[HSE06] CuNiO2 [C2/m, no. 12], (100) facet, t_film = 12.1 Å (remark: doubtful: this k-mesh is coarse for a metal): ionisation energy = 5.92 eV
[BLYP] Ca2WO5 [C2], (001) surface, 5.4 Å film: ionisation energy = 4.62 eV
[vdW-DF2] HgPtCl6 [C2/m], sheet, 1 layer: ionisation energy = 6.72 eV
[HISS] InSbSe [Pm], sheet, 2 layers (remark: doubtful): ionisation energy = 5.29 eV
[WC] CaHgI2 [R-3m, no. 166], (11-20) facet, t_film = 15.4 Å: ionisation energy = 4.45 eV
[r²SCAN] Rb2TeBr6 [I4/m, no. 87], (101) facet, t_film = 12.4 Å: ionisation energy = 6.29 eV
[HSE06] ZrSnS4, neutral V(Zr) in a sheet, calculated in a cell of 36 atoms (remark: doubtful): ionisation energy = 6.98 eV
[HISS] Cd3Zn2Se2Te3 [R3m], (11-20) surface, 4.4 Å film: ionisation energy = 6.32 eV
[r²SCAN+D3(BJ)-ATM] Ag2CdSiSSe3 [Cm], (010) surface, 12.2 Å film: ionisation energy = 5.92 eV
[PBEsol] tetragonal CsAgCl2, (100) facet, t_film = 7.4 Å: ionisation energy = 5.31 eV
[HSEsol] NiV2O6 [Amm2, no. 38], (010) facet, t_film = 10.7 Å: ionisation energy = 8.66 eV
[LDA] CuIn2Se3Cl [Cm], (010) surface, 10.2 Å film: ionisation energy = 5.52 eV
[r²SCAN+D3(BJ)-ATM] Rb2TiF5 [Immm, no. 71], (010) facet, t_film = 6.3 Å: ionisation energy = 2.30 eV
[HSE06] MgZnTe2 [Pna21], (010) surface, 4.4 Å film: ionisation energy = 6.39 eV
[PBEsol] LaMnSbO6 [P312], (11-20) surface, 5.1 Å film: ionisation energy = 5.92 eV
[r²SCAN] Cd3O2Cl2 [P21/c], (001) surface, 6.0 Å film: ionisation energy = 6.77 eV
[TASK] ZrSe2I2, Hf substituting for Zr in a sheet, 25% Hf: ionisation energy = 6.08 eV
[r²SCAN] Cd3Se2Te [Fdd2, no. 43], (010) facet, t_film = 6.6 Å: ionisation energy = 5.79 eV
[HSEsol] In4GaP5 [I-4m2, no. 119], (100) facet, t_film = 4.1 Å: ionisation energy = 5.84 eV
[r²SCAN] AgGaS2 [Pmn21, no. 31], (010) facet, t_film = 15.8 Å: ionisation energy = 5.26 eV
[LDA] Al2BAs3 [Imm2], (010) surface, 17.1 Å film: ionisation energy = 4.78 eV
[mTASK] In2S3 [R-3c], (10-10) surface, 7.6 Å film: ionisation energy = 6.79 eV
[HSE06] HgGeSb2 [I-42d, no. 122], (110) facet, t_film = 4.5 Å: ionisation energy = 5.13 eV
[SCAN] Pb2SnSSe2 [Imm2], (100) surface, 6.3 Å film: ionisation energy = 4.72 eV
[r²SCAN] orthorhombic perovskite ZnGeO3, (100) facet, t_film = 5.1 Å: ionisation energy = 6.61 eV
[BLYP] CsAuSe3 [C2/c, no. 15], (001) facet, t_film = 14.1 Å: ionisation energy = 4.41 eV
[vdW-DF-C09] La2AuP2O [C2/m], (110) surface, 8.0 Å film: ionisation energy = 2.93 eV
[PBEsol] SnSi3C2Ge2 [Fmm2, no. 42], (110) facet, t_film = 12.3 Å: ionisation energy = 4.69 eV
[HSE06] HgZn3STe3 [Amm2, no. 38], (010) facet, t_film = 12.7 Å: ionisation energy = 5.68 eV
[PBEsol] GaAl4As2Sb3 [I-4m2, no. 119], (100) facet, t_film = 4.2 Å: ionisation energy = 4.99 eV
[HISS] Sr2CaI6, neutral Ca vacancy in a sheet, 45-atom cell: ionisation energy = 7.53 eV
[r²SCAN] La2ZnRhO6 [P21/c], (010) surface, 8.5 Å film: ionisation energy = 5.19 eV